Simulation summary

We ran DFT-HSE06 on LiNaTe in No. 189 and found that its formation energy from the elements is -1.1 eV atom⁻¹. We ran optB88-vdW on Co4Pd in R-3m (remark: doubtful: it includes the strain energy of another functional's geometry) and found that its formation energy from the elements is 0.1 eV atom⁻¹. We ran optB88-vdW on a two-dimensional crystal of Se8TaZr3 in No. 12 (1 monolayer) (remark: doubtful: it includes the strain energy of another functional's geometry) and found that its formation energy from the elements is -1.2 eV atom⁻¹. We ran DFT-HSE06 on Ag4Al in No. 87 (remark: doubtful: it includes the strain energy of another functional's geometry) and found that its formation energy from the elements is 0.0 eV atom⁻¹.